Simulation summary

crystal & case & theory & shortest Pb–phosphoryl O bond distance [Å] & longest Pb–O(phosphoryl) distance [Å] & min. Pb–water bond length [Å] & max. lead–water bond length r(Pb–O$_w$) [Å] \\
\hline
aqueous [Pb(C2H7O7P2)(H2O)4]⁺ & distorted pentagonal pyramidal, singlet, ligand bound by 2 phosphoryl O, protonated at alcohol O and phosphoryl O ×3; ligand, in any protonation state: 1-hydroxyethane-1,1-diphosphonate & B3LYP-D4/C-PCM with no outer waters & 2.380 & 2.648 & 2.660 & 2.774 \\